Calculated properties

| Formula | Space group | System | Theory | Remark | Result |
|---|---|---|---|---|---|
| Na2Ga2GeSe6 | Fdd2 | point defect In(Ge), site fraction 1/4 | hybrid DFT (HSE06) | doubtful | total magnetization of the cell 1 μB |
| Cd3HgO4 | Pmn21 | - | r2SCAN+D3(BJ)-ATM | - | formation enthalpy -0.9 eV per atom |
| IGZO | R3m | point defect Cr(In), site fraction 1/4 | DFT (r2SCAN) | - | total magnetization of the cell 3 μB; maximum local spin moment 2.653 μB |
| Zr3Fe | P4/mmm | (110) surface, 9.0 Å film | PET-OMat-S (machine-learned potential) | - | specific surface energy 1.4 J/m² |
| TiV5(100) surface | Cmmm | 6.5 Å thin film | DFT (PBEsol) | - | specific surface energy 2.5 J/m² |
| Rh3In2S2 shandite | - | - | DFT (PBEsol) | - | V/N 17 Å³/atom |
| Fr4AuBr3 | Cmmm | point defect Zn(Au), site fraction 1/4 | DFT (PBEsol) | - | total magnetization of the cell 1 μB; maximum local spin moment 0.292 μB |
| CaCoMnGe2 | I-4m2 | - | PBEsol+SOC | - | magnetization M 0.5 μB/atom |